DFT results

Calculations on the aqueous equilibrium C2H3N3 ⇌ C2H2N3⁻ + H⁺ (ligand, in any protonation state: 1,2,3-triazole) with ωB97M-V/SMD//B3LYP-D4 with 12 explicit outer waters (remark: the method's mean absolute error on like measurements is 1.1 log units) yield a pKa at 25 °C of 9.1 and a standard Gibbs energy of reaction at 25 °C of 52.1 kJ/mol.
With r²SCAN on r²SCAN+rVV10 geometries, we obtain for a surface O atom (bonded to H and Al, and to B of the adsorbate; 0.2 Å below the adsorbate-free surface's top heavy atom) beside intact adsorbed BF3 on Al₂O₃ (amorphous, 7.2 surface OH per nm²) (surface concentration Γ = 0.90 nm⁻²) (remark: one small patch, and a learned potential made the glass; the surface is metastable, as it has a lower form; a bond of the surface opens) a Bader charge of O (ground state) of -1.48 e and a Bader charge of O (with the core hole, counting its charge) of -0.88 e.
Calculations on Sn replacing Al (SnAl) in wurtzite aluminum nitride (1E20 defects/cc, defect charge +1, free-carrier scattering off) with PBEsol (partly with r²SCAN force constants) + T-matrix and Boltzmann transport (remark: the same calculation in r2SCAN missed its lab check on dopants that give free carriers) yield a mean phonon-defect scattering rate from the mass change alone (2 THz) of 2.3 ns⁻¹, a mean phonon-defect scattering rate from the mass change alone (3 THz) of 22 ns⁻¹, a mean phonon-defect scattering rate from the mass change alone (4 THz) of 210 ns⁻¹, a mean phonon-defect scattering rate from the mass change alone (6 THz) of 110 ns⁻¹, a mean phonon-defect scattering rate from the mass change alone (8 THz) of 65 ns⁻¹ and a mean phonon-defect scattering rate from the mass change alone (12 THz) of 65 ns⁻¹.
With r²SCAN+rVV10, we obtain for one H2O molecule in amorphous SiO₂ (densified) (guest in the most stable position of one cell, its centre 2.65 Å from the nearest atom of the empty glass, nearest guest–host pair H–O at 1.98 Å) (remark: not checked against measurements; the glass is a bond-switching model) a solution energy (from the free gas, negative if bound) of -0.41 eV and a zero-point correction to the solution energy of 0.11 eV.